HSE06 hybrid DFT predicts that a Be–Be defect pair (Be_B–Be_B) in c-BN (charge -1, spin 1/2, about C2v symmetry, nucleus: B with 4 N at 1.53 to 1.57 Å, 2.95 Å from the atom with the most spin, mean of 4 alike) (remark: in a test radical the isotropic part was over 25% off the all-electron value) has an isotropic hyperfine parameter a for ¹¹B of -5.38 MHz and an A_dip(¹¹B) (A∥ = A_iso + 2A_dip) of 0.58 MHz.